DFT results

Compound; Symmetry; System; Functional; Transverse strain ε_⊥ orthogonal to [0001] and the load under an applied tensile strain of 1% [%]; Transverse strain ε_⊥ orthogonal to [0001] and the load under an applied tensile strain of 2.5% [%]; Transverse strain ε_⊥ orthogonal to [0001] and the load under an applied tensile strain of 5% [%]; Transverse strain ε_⊥ orthogonal to [0001] and the load under an applied tensile strain of 7.5% [%]; Transverse strain ε_⊥ orthogonal to [0001] and the load under an applied tensile strain of 10% [%]; Transverse strain ε_⊥ orthogonal to [0001] and the load under an applied tensile strain of 12.5% [%]
WS2; P63/mmc; 2H polytype, in tension along [2-1-10], other stresses relaxed; r2SCAN+rVV10; -0.2; -0.6; -1.2; -1.9; -2.7; -3.6